Computed values

We ran r²SCAN on HSE06 geometries on a native gallium interstitial (Ga_i) in IGZO (InGaZnO4) (P2/m, #10) (Ga and Zn ordered in rows, charge +2, spin 1/2, about Cs symmetry, nucleus: In with 4 O at 2.07 to 2.12 Å, 2 Ga at 2.47 to 2.92 Å and 2 Zn at 2.89 Å, part of the defect and with the most spin) (remark: this charge is never the stable one; the isotropic part lacks core polarization) and found that its isotropic hyperfine coupling constant a_iso for ¹¹⁵In is 3298 MHz and its anisotropic ¹¹⁵In hyperfine interaction constant b (A∥ = a + 2b) is 69.2 MHz.
When an O atom (bonded to 3 In and 1 Ga; 3.30 Å from the defect) at interstitial H (charge -1; as H on metal; nearest metals Zn at 1.7 Å, Ga at 1.9 Å, Zn at 2.6 Å, Ga at 2.9 Å and In at 3.0 Å) in amorphous InGaZnO_x (In/Ga/Zn molar ratio 1/2/1) is calculated with r2SCAN meta-GGA (remark: not checked against measurements; a learned potential made the glass; usually not the lowest form at this charge; includes a lasting rearrangement of the glass; without the cell's charged background, about 0.2 eV higher per unit of positive charge; with the core hole its sign may differ), the O 1s XPS binding energy shift (initial-state approximation) referenced to the mean of all O sites in the defect-free film is 0.42 eV and the O 1s BE shift (initial state only, same atom, defective minus pristine) is 0.09 eV.
When gaseous AlMe2(OPh) (name: dimethyl(phenoxo)aluminium) is calculated with PBE0-D3(BJ)//ωB97X-D3(BJ) (remark: not checked against measurements), the first vertical ionization energy is 8.13 eV, the adiabatic ionization energy is 7.68 eV, the AEA is 0.37 eV and the anion vertical electron detachment energy (VEDE) is 1.28 eV.
When a vacant Si site near the interface between a pseudomorphic Si0.5Ge0.5 layer and its Si(001) substrate (Si0.5Ge0.5 side of interface 1, d = 2.1 Å, NN = 2 Ge + 2 Si) is calculated with HSE06 hybrid DFT (remark: one site in one model; this method missed its lab check; includes rebonding), the trap energy ET − Ev in Si0.5Ge0.5 band-edge reference, vertical transition -1 → -2 is 0.76 eV, the E(q = -2, geometry of q = -1) − E(q = -2, relaxed geometry) is 0.34 eV, the trap energy ET − Ev in Si0.5Ge0.5 band-edge reference, vertical transition -2 → -1 is 0.20 eV, the E(q = -1, geometry of q = -2) − E(q = -1, relaxed geometry) is 0.22 eV and the offset ΔQ of the potential energy minima in the configuration coordinate diagram, -1/-2 is 8.5 amu^½ Å.
When the isolated neutral Ca–Mo diatomic system (lowest-energy spin-unrestricted solution found) is calculated with scalar-relativistic r²SCAN, the net number of unpaired spins at a separation of 0.7 Å is 0.00, the net number of unpaired spins at a separation of 0.8 Å is 0.00, the net number of unpaired spins at a separation of 0.9 Å is 0.00, the net number of unpaired spins at a separation of 1 Å is 2, the net number of unpaired spins at a separation of 1.1 Å is 2 and the net number of unpaired spins at a separation of 1.2 Å is 2.
We ran PBE0-D3(BJ)//ωB97X-D3(BJ) on the gas-phase dissociative electron attachment e⁻ + TiCl2(NEtMe) → TiCl(NEtMe) + Cl⁻ (remark: not checked against measurements) and found that its Eth (thermochemical, 0 K) is 1.29 eV.
We ran transition-state theory on optB88-vdW//r²SCAN+rVV10 on diethylzinc adsorbed on a full inhibitor layer of aniline (bound by aniline → C6H6N* + ½ H2; 2.6 per nm²) on bare molybdenum(110) (1.54 nm² slab cell, gas phase at 10 Pa) (remark: not checked against measurements; its electronic state is in doubt; with estimated vibrations) and found that its log10 of the equilibrium fractional coverage by the intact molecule at 250 °C, ignoring reactions is -7.0.
When the aqueous conversion of [Bi(C6H5O7)(H2O)4] (distorted capped trigonal prismatic, singlet, ligand bound by 1 alcohol O and 2 carboxyl O, protonated at carboxyl O) to [Bi(C6H5O7)(H2O)2] (square pyramidal, singlet, ligand bound by 1 alcohol O and 2 carboxyl O, protonated at carboxyl O) (balanced by liquid water; ligand, in any protonation state: citrate) is calculated with PBE0-D3(BJ)/SMD//B3LYP-D4 with no outer waters (remark: not checked against measurements), the Gibbs energy change under standard-state conditions at 25 °C is -7.3 kJ/mol.